PBEsol gives the (1 1 0) CsCl-type cesium iodide surface (slab thickness = 9.6 Å) an ionization potential of 4.92 eV. Measurements on CsI (Pm-3m) find an ionisation energy of 6.45 eV (photoelectric threshold).

r²SCAN predicts that the (1 0 0) surface plane of NiAl (nickel monoaluminide) (C2/m, no. 12) (slab thickness = 10.7 Å) has a surface energy of 2.12 J/m2.

PBEsol gives Cd4S3Se (P-43m, no. 215) a bulk modulus of 59 GPa.

PBEsol gives the (110) surface of TiRuAgAl (F-43m) (6.6 Å film) a work function of 4.47 eV.